With PBEsol, we obtain for a single Os atom adsorbed on Rh(111) (remark: functionals disagree on its spin) a shortest distance to an Rh atom at the transition state of the lowest-barrier hop of 2.30 Å, an adatom z coordinate at the saddle point of the easiest hop, with the clean surface's topmost atom at z = 0 of 1.75 Å, a Bader charge at the saddle point of the lowest-barrier hop of 0.09 e and an abs(ms) of the adatom from Hirshfeld partitioning, saddle point of the lowest-barrier hop of 1.30 μ_B.